Computed values

hybrid DFT (HSE06) run on N vacancy near the Si2N2O-on-Si(001) interface after F addition to the defect, 0.2 Å into the Si from interface 1 (remark: one site in one model; this method missed its lab check) finished: one third of the trace of the 29Si hyperfine tensor A, atom with the most spin, charge state -1 = -237.9 MHz
HSE06-D3(BJ)//r2SCAN+rVV10 with a ωB97M-V cluster correction run on β-Si3N4(10-10) with 4.5 NH2 and 4.5 NH per nm², etch step (*N)2SiF2 + HF(g) + HF(g) → (*N)SiF3 + *NH + HF(g) (HF breaking the Si-N back bond, with a second HF as the proton's relay; once the site has reacted with 1 HF), 1.32 nm² cell (remark: r2SCAN+rVV10 missed its lab check on barriers; a higher saddle may lie on the way; a proton is already shared or passed in the adsorbed state) finished: activation energy from the adsorbed state = 2.07 eV
LAK on r2SCAN geometries run on amorphous In-Ga oxide (In:Ga = 1:5), O atom (bonded to 3 Ga; 3.25 Å from the defect) at an O vacancy holding one H (charge +1; as H on metal; the missing O was bonded to 3 Ga; nearest metals Ga at 1.7 Å, Ga at 2.1 Å, Ga at 2.2 Å, Ga at 3.4 Å and Ga at 3.6 Å) (remark: such values missed their lab check; a learned potential made the glass; the structure isn't a minimum in HSE06) finished: ¹⁷O NMR quadrupolar coupling parameter C_Q = -3.60 MHz
PBEsol on rescaled r2SCAN geometries run on hexagonal titanium silicocarbide (Ti3SiC2) [P6_3/mmc, hexagonal], V_C–O complex (remark: not checked against measurements; the lowest interstitial has a host atom off its site, which may take a high barrier to reach) finished: log10 of the vacancy concentration per host atom required to trap 50% of the O at 100 °C = -45.9, log10 of the vacancy concentration per host atom required to trap 50% of the O at 400 °C = -25.4, log10 of the vacancy concentration per host atom required to trap 50% of the O at 800 °C = -15.9
PBEsol on rescaled r2SCAN geometries run on tetragonal moly disilicide (MoSi2) [I4/mmm, tetragonal], V_Si–F complex, F next to 1 Mo and 4 Si, including the vacancy's formation, F taken from F2 gas, removed Si referred to the pure element (remark: not checked against measurements; vacancy energies converge slowly with the cell's size in this crystal) finished: E_sol (no ZPE) = 0.87 eV, impurity solution energy after r2SCAN zero-point correction = 0.89 eV
BEEF-vdW on rescaled rev-vdW-DF2 geometries run on inward diffusion of H at the Al-terminated RuAl(100) surface, the most weakly bound atom of an adsorbed layer of 9.8 H atoms/nm² (7 per cell), with the others left on the surface, from its most stable site up to 2.15 Å deep to that 2.15 to 4.3 Å deep (remark: not checked against measurements; not the effective barrier, as the route passes a lower minimum that would trap the atom) finished: saddle-point energy relative to the initial site, ZPE not included = 0.20 eV
r2SCAN+rVV10//rev-vdW-DF2 run on conversion of surface-bound CH3OH to surface-bound CH2OH and one H adatom on Ir(211) with acac preadsorbed at an areal density of 1.6 nm⁻², 1.82 nm² cell, acac: acetylacetonate (remark: the same calculation in rev-vdW-DF2 missed its lab check on clean surfaces' barriers; the layer has a lower arrangement that the search missed; the layer rearranges into a higher form than its reference, and a lower one may exist; the search may have missed a lower arrangement of the layer; the clean surface's cell may differ in width) finished: difference in gas-referenced transition-state energy between the covered and clean surfaces (covered − clean) = 0.13 eV
hybrid DFT (HSE06) run on Ni_Mo–V_S complex in free-standing monolayer 2H-MoS2 (remark: such values missed their lab check) finished: charge-state transition level (+1/0) referenced to the VBM = 0.35 eV, charge-state transition level (+1/0) under the CBM = 1.87 eV, absolute (+1/0) transition level (vacuum level = 0) = -6.02 eV, charge-state transition level (0/-1) referenced to the VBM = 1.57 eV, charge-state transition level (0/-1) under the CBM = 0.65 eV, absolute (0/-1) transition level (vacuum level = 0) = -4.80 eV
HSE06-D3(BJ) on r2SCAN+rVV10 geometries run on antiparallel bilayer of WGe2N4 in AbBcBbA AcCbCcA stacking, sites lettered from the bottom, anions in capitals (remark: not checked against measurements; sensitive to the layer spacing, which this method didn't relax) finished: E − E(AbBcBbA BaAcAaB) = 133.29 meV per unit cell
PBEsol on rescaled r2SCAN geometries run on cubic copper (Cu) [Fm-3m, cubic], cleavage along a (111) plane doped with In at Cu sites, 9.04 In per nm² or 1 per 2 primitive cells of the plane, neutral cell, cut between atomic planes 2.06 Å apart (remark: the same calculation in r2SCAN missed its lab check) finished: segregation energy per In atom from the bulk to the relaxed fracture surface (negative for an embrittler) = -1.17 eV, change in relaxed work of separation ΔW_sep/W_sep,0 relative to the pure crystal = -51.6 %
DD-PBE0 on HSE06 geometries run on alpha-quartz germanium oxide [P3_121, trigonal], Mg_Ge, charge +1, spin 3/2, about C2 symmetry, nucleus: Ge with 4 O at 1.72 to 1.82 Å, 1.82 Å from the atom with the most spin, mean of 2 alike (remark: a lower, rearranged state exists; the ground state is unsure; the isotropic part lacks core polarization) finished: ⁷³Ge Fermi contact hyperfine interaction = 4.91 MHz, ⁷³Ge dipolar hyperfine constant T (A∥ = a_iso + 2T) = 0.15 MHz
harmonic transition-state theory on optB88-vdW//rev-vdW-DF2 run on reaction MoH2Cp2* → MoH2(Cp)* + (Cp)* on Mo(110) precovered with 10.3 CO per nm², 1.75 nm² cell (remark: the same calculation in rev-vdW-DF2 missed its lab check on clean surfaces' barriers; the saddle has no imaginary mode on a rigid slab; any barrier to entering the layer is left out; may be too fast, as any rise to the separated fragments isn't counted) finished: log10 γ (reaction probability per gas-phase collision with the surface, no blocking by the layer, 300 °C) = 0.0